1. Ga3AlP2Sb2 [C2, No. 5]: CAM-B3LYP calculated min. direct gap 4.146 eV
2. Ga2B4As3Sb3 [P3m1], +1% biaxial strain in the (0001) plane: r²SCAN V/N 19.2 A^3/atom
3. TaAl [I41/amd]: mBEEF density of electronic states g(E) within roughly 0.2 eV on either side of the Fermi level 0.560 states/eV per atom, avg. Fermi velocity vF 5.033 10⁵ m/s
4. LiFeHf2O6 [R3], on the lattice of LiFeTi2O6: MACE-MPA-0 (machine-learned potential) (remark: without LO-TO splitting) top zone-centre optical mode 661 cm⁻¹